DFT results

Crystal & Symmetry & Case & Method & Remark & Highest-frequency Γ mode without LO–TO splitting [cm⁻¹] \\
\hline
Sr2Ag8ZnHg & P-6m2, no. 187 & - & PET-MAD-S 1.6 (machine-learned potential) & without LO-TO splitting & 204 \\
Pd3CuAg2O6 & P2/m & on the lattice of Pd3Ag2AuO6 & SevenNet-0 (machine-learned potential) & without LO-TO splitting & 464 \\